Calculated properties

With PBE0-D3(BJ) on r2SCAN+rVV10 geometries, we obtain for the reaction Hf-O + NH3 → Hf-NH2 + H-O of one molecule with one Hf-O bond in a-HfAl2O5 (one typical site with d(Hf–O) = 2.12 Å, CN(attacked Hf) = 6 O, CN(leaving O) = 2 Al + 1 Hf, angles at O = 117° and 132° to this bond) (remark: barely checked against measurements; a learned potential made the glass; other bonds change too; probably about 0.2 eV too low, to judge by coupled cluster on molecules; the search is unsure in glasses with a metal; the attacked bond doesn't fully break) a TS energy (relative to the isolated molecule and bare glass) of 2.29 eV. Calculations on the band of the rock of NH2 bonded to Si (mixed with the Si-N stretch of NH2 bonded to Si; the higher in wavenumber of 2 such; 4 modes per cell) at the reacting site after the step N-MoF5* + NH3 → N-MoF4(NH2)* + HF (earlier: MoF6 binds at N-H and loses F as HF; one surface proton had also moved) on β-Si3N4(0001) with 6.0 NH2/nm² and 6.0 NH/nm² (in-plane cell area of 1.5 nm²) with rev-vdW-DF2 (remark: not checked against measurements; the product may have lower forms; less sure, as it couples to atoms that were held) yield an absolute IR intensity A per cell (E-field perpendicular to the surface) of 33 km/mol. With rev-vdW-DF2//r2SCAN+rVV10, we obtain for F2 on aminated monoclinic HfO2(001) bearing 3.8 nm⁻² bridging NH2 and 3.8 nm⁻² bridging OH (coverage 0.95 per nm², reacted: split into F (on N) and F (on Hf), 1 F-F bond opened) (remark: not checked against measurements; the surface is metastable, as it has a lower form; other products may be lower) a reactive chemisorption energy, gas-phase reference (negative = exothermic) of -4.39 eV. With PBEsol on r2SCAN geometries, we obtain for an extra Sb atom in amorphous WSi2 (relaxed from the largest voids, mean over sites) (remark: the same calculation in r2SCAN missed its lab check; a learned potential made the glass; other atoms move most in some hops; some hops don't start from their lowest state; single hops understate the barrier to diffusion) a minimum single-hop barrier of 1.14 eV and a solution energy at the easiest hop's saddle against bulk Sb of 2.40 eV. With HSE06 (partly with r2SCAN force constants) + T-matrix and Boltzmann transport, we obtain for Hf incorporated on the Ga sublattice in ZnInGaO4 [R3m, rhombohedral] (ordered host, 1×10²⁰ defects per cm³ in charge state +1, excluding free-carrier scattering) (remark: the same calculation in r2SCAN missed its lab check on dopants that give free carriers; the real, disordered material conducts heat much less well) a mean phonon-defect scattering rate at 1.5 THz (mass perturbation only) of 1.7 ns⁻¹. With binary-encounter-Bethe (BEB) theory on G0W0 levels//ωB97X-D3(BJ), we obtain for gaseous WSF (name: fluorosulfidotungsten) (remark: not checked against measurements) a total electron-impact ionization cross section at 10 eV of 0.107 Å², a total electron-impact ionization cross section at 12 eV of 0.943 Å², a total electron-impact ionization cross section at 15 eV of 2.58 Å², a total electron-impact ionization cross section at 20 eV of 4.98 Å², a total electron-impact ionization cross section at 30 eV of 8.02 Å² and a total electron-impact ionization cross section at 50 eV of 10.1 Å². With r2SCAN ΔSCF on r2SCAN+rVV10 geometries, we obtain for a C atom (in a molecule with no bond to the surface; bonded to 3 H and C; one of 2 alike) of intact adsorbed Hf(MeCp)2Me(OMe) on α-Al2O3 (0001) (hydroxylated, bridging OH: 15.3 nm⁻²) (at a coverage of 0.73/nm²) (remark: its lab check passed, but had no case like this) an EB(C 1s) (adsorbate-free surface E_vac = 0, calibrated to one experimental line) of 289.49 eV. With rev-vdW-DF2 with HSE06 band edges, we obtain for N incorporated on the Se sublattice in ordered Mg0.25Zn0.75Se [P-43m, cubic] (atomically ordered alloy, each species in equilibrium with its pure elemental phase) (remark: not checked against measurements) a formation energy (EF = Eg/2) of 1.99 eV and a q minimizing the formation energy E_f(q) at EF = Eg/2 above the VBM of -1 e. Calculations on the overall W(s) deposition reaction from WF6(g) and B2H6(g), releasing 2 BF3(g) and 3 H2(g) with r2SCAN+rVV10//rev-vdW-DF2 (remark: this method missed its lab check, putting depositions too far uphill) yield a ΔE_elec of reaction of -3.50 eV, a free energy change of the reaction at 200 °C, 1 bar of each gas of -5.58 eV, a free energy change of the reaction at 300 °C, 1 bar of each gas of -5.95 eV and a free energy change of the reaction at 400 °C, 1 bar of each gas of -6.32 eV. With r2SCAN+rVV10//rev-vdW-DF2, we obtain for the reaction AlH3(N(CH3)3)* → AlH2(N(CH3)3)* + H* on Al-terminated Al3Ti(110) precovered with 3.6 N(CH3)2 per nm² (in-plane cell area 1.4 nm²) (remark: the same calculation in rev-vdW-DF2 missed its lab check on clean surfaces' barriers; an adsorbed state may be short-lived; it may split as it lands; the layer rearranges into a higher form than its reference, and a lower one may exist) a transition-state energy relative to the adsorbed reactant of 0.26 eV. Calculations on polar orthorhombic HfO2 (space group 29) with cation-site Ho at 12.5% and compensating O vacancies on 3.12% of the O sublattice (unstressed, a single quasi-random Hf28Ho4O62 supercell, uniform P reversal in which polar and spacer layers trade places) with HSE06 on r2SCAN+rVV10 geometries (remark: not checked against measurements) yield a polarization switching barrier of 46.9 meV per formula unit. Calculations on an O atom (neighbours Ga at 1.82 Å (which has 4 O), Zn at 1.95 Å (4 O), Ga at 2.01 Å (4 O); 2.88 Å from the defect) at an O vacancy (charge 0; the missing O was bonded to 3 Ga; nearest metals Ga at 1.5 Å, Ga at 1.5 Å, Ga at 2.0 Å, Ga at 3.2 Å and Zn at 3.3 Å) in amorphous Ga-Zn oxide (Ga:Zn = 5:1) with LAK on r2SCAN geometries (remark: such values missed their lab check; a learned potential made the glass) yield a ¹⁷O quadrupole coupling constant (C_Q) of 4.52 MHz and an electric-field-gradient (EFG) asymmetry η of 0.48. Calculations on the protonolysis reaction RuCl4(g) + N2H4(g) → Ru(NH2NH)Cl3(g) + HCl(g) with transition-state theory with Eckart tunneling on PW6B95-D3(BJ)//ωB97X-D3(BJ) (remark: the same calculation in ωB97M-V missed its lab check on rates; in ωB97M-V at 300 °C it's limited by collisions, so only an upper bound; a ground state's spin is unsure; needs a change of spin, so may be far slower; overstated, as the saddle lies below the reactants) yield a log10(k∞/cm³ molecule⁻¹ s⁻¹) at 100 °C on the triplet surface of -9.4, a log10(k∞/cm³ molecule⁻¹ s⁻¹) at 200 °C on the triplet surface of -9.4, a log10(k∞/cm³ molecule⁻¹ s⁻¹) at 300 °C on the triplet surface of -9.5 and a log10(k∞/cm³ molecule⁻¹ s⁻¹) at 400 °C on the triplet surface of -9.8. With rev-vdW-DF2, we obtain for interstitial fluorine just below the silicon-terminated (011) surface of PtSi (lattice setting b < a < c, 1.3 × 10¹⁴ F atoms/cm², most stable site at depth 2.37–4.73 Å) a vibrational wavenumber of F in the frozen host (lowest of its three modes) of 160 cm-1, a middle of the three vibrational frequencies of F (host atoms fixed) of 267 cm-1 and a ν_max(F) (highest of 3 modes, fixed host) of 626 cm-1. Calculations on an extra O atom in amorphous W50Si20N30 (in one cell, at the most stable site, with nearby atoms W 2.04, W 2.05, W 2.07, W 2.18 Å away) with r²SCAN (remark: a learned potential made the glass) yield a Bader effective charge of O of -1.19 e, an approx. partial volume V_O of 2.2 Å^3 and a greatest distance moved by a host atom (one of the tungsten atoms) of 0.13 Å. With rev-vdW-DF2, we obtain for an ordered monolayer of the phosphonic acid C4H11O3P (R-PO(OH)2 → RPO3H* + ½ H2, R = butyl) on (0001) face of bare titanium (packing density 4.49 molecules/nm², 1 per supercell) (remark: this kind of calculation missed its lab check; r2SCAN+rVV10's magnetism here may be an artefact; without spin, though the layer may be magnetic) a height of the monolayer's topmost atom above that of the uncoated surface, excluding hydrogen atoms of 7.6 Å.